[Eliashberg theory (on r2SCAN's linear response, with PBEsol's spin-orbit correction)] MgPt7 [Fm-3m]: r2SCAN electronic specific heat coefficient γ, including any spin-orbit correction = 32.05 mJ/(mol K²), anisotropic Eliashberg T_c (r2SCAN, with any spin-orbit correction) = 0.8 K, r2SCAN electron-phonon coupling constant λ including any spin-orbit correction = 0.47, r2SCAN superconducting transition temperature from isotropic Eliashberg theory including any spin-orbit correction = 0.6 K, clean-limit λ_L (r2SCAN, SOC-corrected where applicable) = 42 nm, ξ_clean (r²SCAN, incl. spin-orbit coupling correction, if any) = 596 nm
[r2SCAN+rVV10] Nd2SBr2 [R-3m], (0001) surface: specific surface energy = 0.1 J/m^2
[r2SCAN+D4] LaTe3 (lanthanum tritelluride) [No. 63]: shear modulus μ = 23 GPa, elastic modulus = 57 GPa
[r2SCAN+rVV10, for the best-conducting or the mean polarisation] GaLa5Te4 [No. 87] (remark: above a zero of ε1 at 0.83 eV that is too damped to count): lowest plasmon energy (best-conducting or mean polarization) = 10.69 eV
[r2SCAN] MgNi4Al8 [I4/mmm]: mass density = 4.39 g/cm3, signed distance to the hull of all other phases (positive above) = 42 meV atom⁻¹, cohesive energy = 4.23 eV atom⁻¹, D(E_F) = 0.33 per eV per atom
[r2SCAN] OsU2C2 [No. 139]: bulk elastic modulus = 191 GPa
[the Boltzmann equation for a metal (r2SCAN, scaled by Ziman's formula, with PBEsol's spin-orbit correction)] NbTa4Ge3 [No. 140], spin-orbit: if heavy: phonon contribution to the resistivity at 77 K from Ziman's formula with the r2SCAN functional and any spin-orbit coupling (SOC) correction = 7.17 μΩ·cm
[Boltzmann equation in r2SCAN] zinc-blende beryllium telluride: proportion of κ_L due to wave-like phonon tunnelling at room temperature (Boltzmann equation, r2SCAN) = 0.22 %, κ_L,max/κ_L,min at room temperature (r2SCAN, BTE) = 1.00, smallest principal value of the lattice thermal conductivity tensor at room temperature from the Boltzmann transport equation with r²SCAN = 77.26 W/mK, mean ratio of phonon line width to phonon frequency at room temperature (DFT-BTE, r2SCAN) = 0.23 %, directionally averaged lattice thermal conductivity κ_L at room temperature from the r2SCAN phonon BTE = 77.26 W/mK, isotropically averaged lattice contribution to the thermal conductivity for a crystallite size of 20 nm at room temperature (DFT, r2SCAN) = 8.66 W/mK
[r2SCAN+rVV10] CuAu-ordered Ga2SbAs [No. 115]: formation energy = -0.3 eV atom⁻¹
[r2SCAN] HfCo2Si2 [I4/mmm]: formation energy = -0.7 eV atom⁻¹
[r2SCAN+U] V3Hf2Li3O10 [No. 2]: net spin moment = 0.0 μ_B/atom
[r2SCAN+rVV10] Ge2SiS6 [C2/c]: max. principal κ_L (300 K, BTE, r2SCAN) = 2.20 W/mK
[r2SCAN] RuSc6Te2 [No. 189], (11-20)-oriented surface: specific surface energy = 0.9 J/m^2
[HSE06] UCaBa2O6 [No. 14]: theoretical min. direct gap = 4.15 eV
[Boltzmann equation in r2SCAN+U] FeV3P6O24 [No. 146] (remark: without scattering by spins): ratio of maximum to minimum directional lattice thermal conductivity at room temperature from the Boltzmann transport equation with r2SCAN+U = 1.13, lattice thermal conductivity along the least conductive direction at room temperature (BTE, r2SCAN+U) = 1.62 W/mK, mean phonon thermal conductivity κ_ph at room temperature calculated using r2SCAN with a Hubbard U correction = 1.76 W/mK
[r2SCAN] Fe2GeO4 (iron orthogermanate) [No. 227]: net spin moment = 1.1 μ_B/atom